When the reaction Mo(C6H6)2* → Mo(cyclo[CCHCHCHCHCH])(C6H6)* + H* on Mo(110) precovered with 1.7 C6H6 per nm² (1.75 nm² of surface per periodic cell) is calculated with r²SCAN+rVV10//rev-vdW-DF2 (remark: the same calculation in rev-vdW-DF2 missed its lab check on clean surfaces' barriers; any barrier to entering the layer is left out), the apparent activation barrier, referenced to the gas-phase reactant is -1.03 eV.
We ran RPBE//rev-vdW-DF2 on the reaction RuO4* → RuO3* + O* on Ru(0001) precovered with 7.9 NH per nm² (1.02 nm² cell) (remark: the layer rearranges into a higher form than its reference, and a lower one may exist; the top lies below the separated reactants or products) and found that its apparent activation barrier, referenced to the gas-phase reactant is -1.39 eV.
When BH2OC(CF3)(CHC(CF3)(O))* → hfac* + BH2* on Rh(111) (hfac: hexafluoroacetylacetonate) is calculated with r²SCAN+rVV10//rev-vdW-DF2 (remark: the same calculation in rev-vdW-DF2 missed its lab check; the barrier may be far too high, as the path may not begin at the reactant's lowest pose; the slab's lower magnetic state isn't used), the apparent activation barrier, referenced to the gas-phase reactant is -2.43 eV.
When AlH2Cl* → AlHCl* + H* on Ir(111) is calculated with rev-vdW-DF2 (remark: this method missed its lab check), the apparent activation barrier, referenced to the gas-phase reactant is -3.98 eV.